{"compound": "In2Ga3AlN6", "space_group": "P3m1", "system": "Pb substituting for In (site 2 of 2), 1 in 8", "method": "DFT-PBE", "remark": "doubtful: it includes the strain energy of another functional's geometry", "substitutional energy [eV]": 2.2}
{"compound": "ordered Cd0.2Mg0.3Zn0.5Te", "space_group": "Pm", "method": "DFT-PBEsol", "mean interatomic distance between zinc and its 4 nearest neighbouring atoms [Å]": 2.655, "mean interatomic distance between magnesium and its 4 nearest neighbouring atoms [Å]": 2.775}
{"compound": "lanthanum iron aluminum oxide La2FeAlO6", "space_group": "R-3", "system": "Hg at the Al position (HgAl), 1 in every 4 substituted", "method": "DFT-PBEsol", "remark": "doubtful", "substitutional energy [eV]": 8.5}
{"compound": "2H-zinc selenide", "system": "(10-10) facet, d_slab = 3.4 Å", "method": "DFT-PBE", "remark": "doubtful: it includes the strain energy of another functional's geometry", "surface energy [J/m2]": 0.2, "experimental value": "ZnSe (F-43m): surface energy 0.6 J/m² ((110) face, fracture energy, fracture experiments)"}
{"compound": "Fe3Co2Al intermetallic", "space_group": "P4/mmm", "method": "EAM (force field)", "elastic constant C44 [GPa]": 97.39, "VRH Poisson's ratio": 0.318, "longitudinal wave velocity of the polycrystalline aggregate [km/s]": 5.039, "polycrystalline shear wave velocity [km/s]": 2.605, "Θ_D (elastic) [K]": 378.3}
{"compound": "TiNbO4", "space_group": "Cmmm", "system": "(100) surface, 13.2 Å film", "method": "DFT-PBEsol", "surface energy [J/m2]": 0.7}
{"compound": "magnesium telluride", "space_group": "F-43m", "system": "(110) facet, d_slab = 11.5 Å", "method": "HSE06@PBE", "E_vac − E_CBM [eV]": 3.1}
{"compound": "IrCuAl4", "space_group": "I422", "system": "Zn substituting for Cu, 1 in 4", "method": "DFT-PBE", "D(E) averaged from about 0.4 eV below to about 0.4 eV above E_F [states/eV per atom]": 0.406}
{"compound": "NbRuCuAl", "space_group": "Pmmm", "method": "DFT (r2SCAN)", "D(E) averaged from about 0.4 eV below to about 0.4 eV above E_F [states/eV per atom]": 0.486}
{"compound": "ZrSnSe2Te2", "space_group": "Pm", "method": "DFT (r2SCAN)", "remark": "doubtful: it includes the strain energy of another functional's geometry", "enthalpy of formation [eV atom⁻¹]": -0.7}
{"compound": "Ni3Sn2Sb2", "space_group": "C2/m", "system": "(110) surface, 11.3 Å film", "method": "DFT (LDA)", "surface energy [J/m2]": 1.1}
{"compound": "ordered In0.5Ga0.5S0.5Se0.5", "space_group": "R3m", "method": "PBE+D3", "enthalpy of formation [eV atom⁻¹]": -0.6}
{"compound": "potassium iron sulfide KFe2S3", "space_group": "Cmcm", "method": "DFT (LDA)", "remark": "doubtful: it includes the strain energy of another functional's geometry", "enthalpy of formation [eV atom⁻¹]": -0.9}
{"compound": "ordered W0.5Mo0.5SSe", "space_group": "Cm", "method": "r2SCAN+D3(BJ)", "hole effective mass m_h* harmonically averaged over directions [m₀]": 0.815}
{"compound": "ordered PbS0.5Se0.5", "space_group": "R-3m", "system": "(11-20) facet, d_slab = 8.6 Å", "method": "HSE03", "E_vac − E_CBM [eV]": 3.3}
{"compound": "BAlAsSb", "space_group": "R3m", "system": "(11-20) facet, d_slab = 5.8 Å", "method": "MACE-MPA-0 (machine-learned potential)", "remark": "doubtful: this method may have relaxed the cell to another structure than the given one", "surface energy [J/m2]": 0.5}
{"compound": "ordered AlAs0.5Sb0.5", "space_group": "P3m1", "method": "DFT-PBEsol", "bulk modulus B [GPa]": 61}
{"compound": "HfPdSi", "space_group": "Pnma", "system": "Zn substituting for Pd, 1 in 8", "method": "DFT-PBEsol", "lattice constant a [Å]": 6.515, "b [Å]": 3.870, "c-axis length [Å]": 7.529, "doped-site bond distance d_avg, averaged over the 12 nearest neighbours [Å]": 2.810, "relative change in volume per atom [%]": -0.003}
{"compound": "chalcopyrite CaGeN2", "system": "Ga at the Ge position (GaGe), 1 in every 8 substituted", "method": "MACE-MPA-0+D3(BJ) (machine-learned potential)", "substitutional energy [eV]": 0.6}
{"compound": "Ni3PdSiGe3", "space_group": "Pm", "method": "PET-OMat-S (machine-learned potential)", "polycrystalline shear wave velocity [km/s]": 2.539, "Θ_D (elastic) [K]": 351.6}
{"compound": "Ga3In2Sb5", "space_group": "R3m", "method": "DFT-PBEsol", "lattice constant a [Å]": 4.440, "c-axis length [Å]": 54.41, "density ρ [g/cm^3]": 5.618, "⟨d_NN⟩ [Å]": 2.692, "minimum nearest-neighbour distance [Å]": 2.648}
{"compound": "MnCoPdNi intermetallic", "space_group": "Pmm2", "system": "(110) facet, d_slab = 8.5 Å", "method": "DFT-PBEsol", "WF [eV]": 4.8}
{"compound": "cadmium manganese zinc telluride CdMnZnTe3", "space_group": "Imm2", "method": "DFT-PBEsol", "net spin moment [μB per atom]": 0.8}
{"compound": "scandium indium nitride Sc5InN6", "space_group": "C2/m", "system": "(100) facet, d_slab = 14.3 Å", "method": "DFT-PBE", "E_vac − E_CBM [eV]": 3.3}